- RuPdGaAl (F-43m): hybrid DFT (HSE06) (remark: without LO-TO splitting) highest-frequency Γ mode without LO–TO splitting 288 1/cm
- SrLaPd2Sb2 (P-3m1): hybrid DFT (HSE06) (remark: without LO-TO splitting) highest-frequency Γ mode without LO–TO splitting 193 1/cm
- AcSCl (F-43m), biaxial ε_∥ = -1%, (111) plane: PET-OMat-S (machine-learned potential) (remark: without LO-TO splitting) highest-frequency Γ mode without LO–TO splitting 214 1/cm
- CaMg2Cu4 (I4/mmm): DFT (PBEsol) (remark: without LO-TO splitting) highest-frequency Γ mode without LO–TO splitting 418 1/cm
- Mg2YFe2 (I4/mmm): DFT (r2SCAN) (remark: without LO-TO splitting) highest-frequency Γ mode without LO–TO splitting 311 1/cm
- SrCaMgTe3 (C2/c): hybrid DFT (HSE06) (remark: without LO-TO splitting) highest-frequency Γ mode without LO–TO splitting 221 1/cm
- YNiB2 (Amm2), in the unit cell of YNiC2: DFT (r2SCAN) (remark: without LO-TO splitting) highest-frequency Γ mode without LO–TO splitting 1147 1/cm
- Ta2Ru (I4/mmm): DFT (r2SCAN) (remark: without LO-TO splitting) highest-frequency Γ mode without LO–TO splitting 204 1/cm
- Ti4Cr (I4/m), on the lattice of V4Cr: DFT (PBEsol) (remark: without LO-TO splitting) highest-frequency Γ mode without LO–TO splitting 347 1/cm
- RbNaAu4P2 (I-4): DFT (PBEsol) (remark: without LO-TO splitting) highest-frequency Γ mode without LO–TO splitting 473 1/cm
- Ag2Au (I4/mmm), biaxial ε_∥ = +3%, (001) plane: DFT (PBEsol) (remark: without LO-TO splitting) highest-frequency Γ mode without LO–TO splitting 162 1/cm
- Ba3Sc2O7 (I4/mmm): DFT (r2SCAN) (remark: without LO-TO splitting) highest-frequency Γ mode without LO–TO splitting 513 1/cm
- indium gallium zinc oxide (InGaZnO4) (R3m): DFT (PBEsol) (remark: without LO-TO splitting) highest-frequency Γ mode without LO–TO splitting 626 1/cm
- CaMg2Hg2 (I4/mmm), in the unit cell of CaMg2Au2: DFT-LDA (remark: without LO-TO splitting) highest-frequency Γ mode without LO–TO splitting 345 1/cm
- Cs2SCl6 (Fm-3m): WC (remark: without LO-TO splitting) highest-frequency Γ mode without LO–TO splitting 348 1/cm
- Cd2SiSeS3 (P1), in the unit cell of Hg2SiSeS3: DFT (PBEsol) (remark: without LO-TO splitting) highest-frequency Γ mode without LO–TO splitting 504 1/cm
- ThOsH6 (R-3m), 4 GPa: SevenNet-l3i5 (machine-learned potential) (remark: without LO-TO splitting) highest-frequency Γ mode without LO–TO splitting 2227 1/cm
- SrCa3Ag (Pm-3m): DFT (PBEsol) (remark: without LO-TO splitting) highest-frequency Γ mode without LO–TO splitting 207 1/cm
- In3GaSe2S2 (R3m), at 6 GPa: PET-OMat-S+D3(BJ) (machine-learned potential) (remark: without LO-TO splitting) highest-frequency Γ mode without LO–TO splitting 317 1/cm
- Rb2NaLiTe2 (P-4m2): SevenNet-l3i5 (machine-learned potential) (remark: without LO-TO splitting) highest-frequency Γ mode without LO–TO splitting 221 1/cm
- HfZrSi2 (Amm2): PET-OMAD-S (machine-learned potential) (remark: without LO-TO splitting) highest-frequency Γ mode without LO–TO splitting 399 1/cm
- ordered HgS0.25Se0.75 (Cm): DFT (r2SCAN) (remark: without LO-TO splitting) highest-frequency Γ mode without LO–TO splitting 235 1/cm
- H-phase Ti2AlN: hybrid DFT (HSE06) (remark: without LO-TO splitting) highest-frequency Γ mode without LO–TO splitting 617 1/cm
- boron subphosphide (B6P) (R-3m), 15 GPa: DFT (PBEsol) (remark: without LO-TO splitting) highest-frequency Γ mode without LO–TO splitting 1147 1/cm
- MgSc3O (Pmmm): DFT (PBEsol) (remark: without LO-TO splitting) highest-frequency Γ mode without LO–TO splitting 461 1/cm
- C15 TiCo2, (110) biaxial strain, ε_∥ = +3%, ε_⊥ = 0: MEAM (force field) (remark: without LO-TO splitting) highest-frequency Γ mode without LO–TO splitting 359 1/cm
- platinum trifluoride (PtF3) (R-3c): MACE-MPA-0 (machine-learned potential) (remark: doubtful: it relaxed to a cell whose proportions differ from the given one's by over 8%; without LO-TO splitting) highest-frequency Γ mode without LO–TO splitting 477 1/cm
- Ru2PtAl3 (Cmmm), 4.5 GPa: PET-OMAD-S (machine-learned potential) (remark: without LO-TO splitting) highest-frequency Γ mode without LO–TO splitting 363 1/cm
- Cs2Rb2NaLi3S4 (Fmm2): PET-OMat-S (machine-learned potential) (remark: without LO-TO splitting) highest-frequency Γ mode without LO–TO splitting 337 1/cm
- Na2CdSiSe4 (I-4): PET-OMat-S+D3(BJ) (machine-learned potential) (remark: doubtful: it relaxed to a cell whose proportions differ from the given one's by over 8%; without LO-TO splitting) highest-frequency Γ mode without LO–TO splitting 415 1/cm
- MgLaCu2Al (I-4m2): DFT (PBEsol) (remark: without LO-TO splitting) highest-frequency Γ mode without LO–TO splitting 295 1/cm
- AcRhH6 (R-3m), biaxial ε_∥ = -3%, (0001) plane: DFT (PBEsol) (remark: without LO-TO splitting) highest-frequency Γ mode without LO–TO splitting 1962 1/cm